Formula  Space group  System  Method  Result
bismuth oxyfluoride  Pnma  -  r²SCAN+rVV10  highest zone-centre vibrational wavenumber excluding the longitudinal-optical (LO) shift 516 cm^-1; position of the strongest Raman peak between 120 and 400 cm⁻¹ 220 cm^-1; differential Raman cross-section per unit volume of the most intense peak between 120 and 400 cm⁻¹ 601.8 10⁻⁹ per cm and steradian; differential Raman cross-section per unit volume summed over all non-LO lines between 120 and 400 cm⁻¹ 1290.4 10⁻⁹ per cm and steradian; integrated intensity of the strongest Raman peak between 120 and 400 cm⁻¹ relative to the whole spectrum 42 %
rubidium palladium platinum oxide Rb₂Pd₃PtO₆  R3̄m  -  r2SCAN  highest zone-centre vibrational wavenumber excluding the longitudinal-optical (LO) shift 586 cm^-1; strongest IR peak intensity normalized to the sum of all IR intensities 40 %; integrated molar absorption coefficient of the strongest IR line 1840 km/mol per formula unit; total IR intensity per unit volume 21.65 km/mol per Å³
BiF3  P63/mmc  window: 120 400  PBEsol  highest zone-centre vibrational wavenumber excluding the longitudinal-optical (LO) shift 446 cm^-1
lithium thallium phosphide Li₆Tl₂P  P3̄m1  -  r2SCAN  highest zone-centre vibrational wavenumber excluding the longitudinal-optical (LO) shift 419 cm^-1; minimum optical vibrational frequency 68 cm^-1; RMS phonon frequency 246 cm^-1
tin(II) bromide  Pnma  -  r²SCAN+rVV10  highest zone-centre vibrational wavenumber excluding the longitudinal-optical (LO) shift 181 cm^-1; position of the strongest Raman peak 146 cm^-1; Raman efficiency of the most intense line above 50 cm⁻¹ 1762.0 10⁻⁹ per cm and steradian; Raman efficiency summed over all non-longitudinal modes above 50 cm⁻¹ 4567.6 10⁻⁹ per cm and steradian; integrated intensity of the strongest Raman peak relative to the total above 50 cm⁻¹ (LO modes excluded) 39 %
Cs2NaSbF6  Fm-3m  -  r²SCAN+rVV10  highest zone-centre vibrational wavenumber excluding the longitudinal-optical (LO) shift 453 cm^-1; position of the strongest Raman peak between 120 and 400 cm⁻¹ 169 cm^-1; differential Raman cross-section per unit volume of the most intense peak between 120 and 400 cm⁻¹ 28.7 10⁻⁹ per cm and steradian; differential Raman cross-section per unit volume summed over all non-LO lines between 120 and 400 cm⁻¹ 42.1 10⁻⁹ per cm and steradian; integrated intensity of the strongest Raman peak between 120 and 400 cm⁻¹ relative to the whole spectrum 30 %
KZn₂(BO₃)Cl₂  R32  -  r2SCAN  highest zone-centre vibrational wavenumber excluding the longitudinal-optical (LO) shift 1268 cm^-1; position of the strongest IR band 1268 cm^-1; strongest IR peak intensity normalized to the sum of all IR intensities 67 %; integrated molar absorption coefficient of the strongest IR line 2760 km/mol per formula unit; total IR intensity per unit volume 22.24 km/mol per Å³
SiNI  Pca21  -  r²SCAN+rVV10  highest zone-centre vibrational wavenumber excluding the longitudinal-optical (LO) shift 929 cm^-1; position of the strongest Raman peak between 120 and 400 cm⁻¹ 141 cm^-1; differential Raman cross-section per unit volume of the most intense peak between 120 and 400 cm⁻¹ 976.8 10⁻⁹ per cm and steradian; differential Raman cross-section per unit volume summed over all non-LO lines between 120 and 400 cm⁻¹ 1079.8 10⁻⁹ per cm and steradian; integrated intensity of the strongest Raman peak between 120 and 400 cm⁻¹ relative to the whole spectrum 77 %